Simulation summary

YGa$_2$/ZnO(10-10) by r2SCAN with HSE06 band edges (remark: this method failed its lab check) -> Schottky barrier to the conduction band -0.34 eV, Schottky barrier to the valence band 2.84 eV